First-principles data

With optB88-vdW, we obtain for CdZnNb2S7 in C2, no. 5 (-0.75% biaxial strain in the (001) plane) a computed smallest direct gap of 0.702 eV.